{"formula": "Hf0.5Zr0.5O2/SiO2 gate stack on Si(001)", "case": "Hf atom (bonded to 1 H at 2.00 Å and 6 O at 2.06 to 2.28 Å; bonded to the added H; 4.8 Å into the amorphous Hf0.5Zr0.5O2 from the SiO2/Hf0.5Zr0.5O2 interface nearest the channel's upper face) at interstitial H (charge -1; 4.4 Å into the amorphous Hf0.5Zr0.5O2 from the SiO2/Hf0.5Zr0.5O2 interface nearest the channel's lower face) in a stack", "xc": "PBEsol ΔSCF on HSE06 geometries", "remark": "atoms' shifts narrowly missed their lab check; one small model of the interface; includes a wider rearrangement of the stack; without the defect, a final state kept from drawing electrons into an empty level; a final state kept from drawing electrons into an empty level; the frozen core made Hf's shifts 21% too large in test molecules", "contribution of final-state screening to the hafnium 4f XPS shift compared with the same atom without the defect [eV]": -0.05}